Q: What does GFN1-xTB (tight binding) give for In substituting for Si (In(Si)) (next to 4 Si) in Si5Ge3 [P-43m] (10% In)?
A: The calculated energy gap between occupied and unoccupied states is 0.000 eV.

Q: What does GGA-PBEsol give for a neutral As-on-In antisite (next to 1 As and 3 Sb) in In2AlAsSb2 [P3m1] (under +2% of biaxial strain in the (0001) plane (on the ordered crystal's own axes), 24-atom cell)?
A: The calculated energy gap between occupied and unoccupied states is 0.000 eV.

Q: What does PBE0 give for In substituting for Si (In(Si)) in 2H-SiC (1 in 18)?
A: The calculated energy gap between occupied and unoccupied states is 0.000 eV.

Task: estimate the GGA-PBE result for HgZnTe2 [P3m1].
Answer: calculated energy gap between occupied and unoccupied states 0.000 eV